HSE06 hybrid DFT gives wurtzite MgSe (-4.5% biaxial strain parallel to (10-10), zero out-of-plane strain) a calculated minimum direct band gap of 3.935 eV, an elastic strain energy of 38.72 meV per atom and a mean in-plane normal stress in the tension-positive convention of -5.654 GPa. In experiments on unstrained MgSe (zinc blende, F-43m), the band gap is 4.05 eV (300 K). HSEsol gives rhombohedral MgS [R3m, No. 160] a calculated minimum direct band gap of 4.393 eV. r2SCAN+D3(BJ) gives tetragonal RbKCdO2 [I4mm, No. 107] a calculated minimum direct band gap of 2.104 eV. DD-r2SCANH gives wurtzite ZnO [P63mc] a calculated minimum direct band gap of 2.795 eV. In the lab, ZnO (P63mc) shows a band gap of 3.2 eV (300 K). TPSS gives zinc-blende AlP [F-43m, No. 216] ((111) in-plane biaxial strain of -1.6%) a calculated minimum direct band gap of 3.616 eV. Experimentally, unstrained AlP (F-43m) has a smallest direct gap of 3.56 eV (300 K). HSE06+D3 gives rhombohedral Te2P2S [R-3m, No. 166] (in the Te2As2S lattice) a calculated minimum direct band gap of 1.095 eV. HSE06 hybrid DFT predicts that Bi2ScAlO6 [R3] (+0.75% biaxial strain in the (0001) plane) has a calculated minimum direct band gap of 4.171 eV. HSE06 hybrid DFT predicts that tetragonal Cu4TiTe4 [I-42m, No. 121] (under uniaxial strain of -0.75% in the [110] direction) has a calculated minimum direct band gap of 1.832 eV.